When a (001) film of Mg4In5Ga (about 14 Å thick (on the ordered crystal's own axes), with Al for the outermost In) is calculated with DFT-r2SCAN, the density of states within about 0.2 eV of the Fermi level is 0.364 states/eV per atom.
We ran DFT-PBEsol on substitutional Li on the Ni site (Li_Ni) in L12 Ni3Mn (space group No. 221) (1 in 24) and found that its substitution energy is 0.60 eV.